Calculated properties

## CsKPbO3 [P21/m]
DFT-PBEsol results
mean distance from Cs to its 5 nearest neighbours: 3.197 Å
mean distance from K to its 5 nearest neighbours: 2.657 Å